Simulation summary

| formula | case | functional | remark | initial-state contribution to the In 1s binding energy shift from the average over In atoms in the defect-free film [eV] | initial-state In 1s core-level shift (CLS) from the same atom's binding energy in the pristine structure [eV] |
|---|---|---|---|---|---|
| amorphous phase of In-Ga-Zn-O with 3:2:1 cation stoichiometry | In atom (bonded to 6 O; 3.96 Å from the defect) at an O vacancy holding one H (charge +1; as H on metal; the missing O was bonded to 2 In, 1 Ga and 1 Zn; nearest metals Ga at 1.9 Å, Zn at 2.1 Å, In at 2.3 Å, In at 2.7 Å and In at 3.2 Å) | DFT-r2SCAN | not checked against measurements; a learned potential made the glass; without the cell's charged background, about 0.2 eV higher per unit of positive charge; with the core hole its sign may differ | 0.20 | 0.02 |